Calculated properties

Task: estimate the r2SCAN+rVV10 result for the Ba1 Pb3(110) surface (space group Pm-3m, no. 221).
Answer: electron work function 3.32 eV

Task: estimate the r2SCAN+rVV10 result for the Ba1 Ca2 Pt3(010) surface (space group Cmcm, no. 63).
Answer: electron work function 2.07 eV

Task: estimate the r2SCAN+rVV10 result for the (10-10) surface of BaSr2Pt3 (space group P-62m).
Answer: electron work function 2.70 eV

Experiment gives the (10-11) surface of Re (P63/mmc) a work function of 5.36 eV ((10-11) face, clean, annealed below 800 K, second of two surface structures; flat facet may raise measured value, probe-hole field emission).
Task: estimate the DFT-PBE result for the hcp rhenium(10-11) surface.
Answer: electron work function 4.96 eV

Task: estimate the DFT-r2SCAN result for the As1 Be1 Nb4(100) surface (space group P4/mcc, no. 124).
Answer: electron work function 4.35 eV

Q: What does DFT-r2SCAN give for the Ba1 Lu1 Pt2(010) surface (space group Pmn21, no. 31)?
A: The electron work function is 1.78 eV.

Q: What does DFT-r2SCAN give for the Mg1 Ni2 Pr2(110) surface (space group P4/mbm, no. 127) (NM calculation)?
A: The electron work function is 3.10 eV.

Task: estimate the DFT-r2SCAN result for the Al1 Si1 Zr1(001) surface (space group I41/amd, no. 141).
Answer: electron work function 3.98 eV

Task: estimate the DFT-r2SCAN result for the (001) surface of BaMgGe (space group P4/nmm).
Answer: electron work function 1.60 eV

Task: estimate the DFT-r2SCAN result for the (10-11) surface of Mg2Ni3Si (space group R-3m) (another cut, no spin).
Answer: electron work function 3.43 eV

Task: estimate the r2SCAN+rVV10 result for the (001) surface of Y2BiO2 (space group I4/mmm).
Answer: electron work function 5.39 eV

Q: What does DFT-r2SCAN give for the Ba2 Hg1 Pt1(110) surface (space group Fm-3m, no. 225)?
A: The electron work function is 2.36 eV.

Task: estimate the DFT-r2SCAN result for the B2 Ca1 Ni2(103) surface (space group I4/mmm, no. 139) (NM calculation).
Answer: electron work function 3.30 eV

Q: What does DFT-r2SCAN give for the Ir1 Lu1 Si1(201) surface (space group Pnma, no. 62)?
A: The electron work function is 3.78 eV.

Experimentally, TiB2 (P6/mmm) has a work function of 3.88 eV (thermionic constant term, thermionic emission).
Q: What does DFT-r2SCAN give for the AlB2-type titanium diboride(10-11) surface?
A: The electron work function is 4.52 eV.

Q: What does DFT-PBE give for the Pb3 Y1(111) surface (space group Pm-3m, no. 221)?
A: The electron work function is 3.74 eV.

Task: estimate the DFT-PBE result for the (10-10) surface of LaZrOs4 (space group P63mc).
Answer: electron work function 3.10 eV

Q: What does DFT-r2SCAN give for the H1 Li1 Pd1(110) surface (space group P4/mmm, no. 123)?
A: The electron work function is 3.97 eV.

Q: What does DFT-r2SCAN give for the Pd3 Te2(130) surface (space group Cmcm, no. 63)?
A: The electron work function is 4.76 eV.

Task: estimate the r2SCAN+rVV10 result for a (100) slab of milotaite (PdSbSe).
Answer: electron work function 4.92 eV

Q: What does r2SCAN+rVV10 give for the Ba2 La1 Pt2(0001) surface (space group P-3m1, no. 164)?
A: The electron work function is 2.63 eV.

Q: What does r2SCAN+rVV10 give for the B2 HfRh(110) surface?
A: The electron work function is 4.11 eV.

Q: What does r2SCAN+rVV10 give for the Cu2 Zn1 Zr1(211) surface (space group Fm-3m, no. 225)?
A: The electron work function is 4.12 eV.

Task: estimate the DFT-r2SCAN result for the (100) surface of LaPt2Sn2 (space group P4/nmm).
Answer: electron work function 4.11 eV

Task: estimate the DFT-r2SCAN result for the Ga1 Sb1 Zr1(001) surface (space group I4/mmm, no. 139).
Answer: electron work function 4.15 eV

Task: estimate the DFT-PBE result for the Ba1 Li1 N1(10-11) surface (space group P63/mmc, no. 194).
Answer: electron work function 1.98 eV

Q: What does r2SCAN+rVV10 give for the Ca2 Ge1 Pd3(10-11) surface (space group R-3m, no. 166)?
A: The electron work function is 2.90 eV.

Task: estimate the DFT-r2SCAN result for the Li1 Lu2 Os1(110) surface (space group Fm-3m, no. 225).
Answer: electron work function 3.59 eV

Q: What does r2SCAN+rVV10 give for the Ba1 Ir1 P1(100) surface (space group P213, no. 198)?
A: The electron work function is 2.37 eV.

Task: estimate the r2SCAN+rVV10 result for the Au2 Sc1(112) surface (space group I4/mmm, no. 139).
Answer: electron work function 3.57 eV

Task: estimate the r2SCAN+rVV10 result for the ψ-Au3In2(0001) surface.
Answer: electron work function 4.32 eV

Q: What does DFT-PBE give for the Ba3 Li1 N1(11-20) surface (space group P63/mmc, no. 194)?
A: The electron work function is 2.53 eV.